First-principles data

At the DFT-LDA level, SnGeS3 [R-3, rhombohedral] shows a bulk modulus of 46 GPa.
According to MACE-MPA-0 (machine-learned potential), Cu2SiO4 [I-42d, tetragonal] has a shear modulus (Hill average) of 26.42 GPa, a Young's modulus (Hill average) of 73.64 GPa, an elastic constant C11 of 148.6 GPa, an elastic constant C12 of 116.4 GPa, an elastic constant C13 of 102.6 GPa and an elastic constant C33 of 119.2 GPa.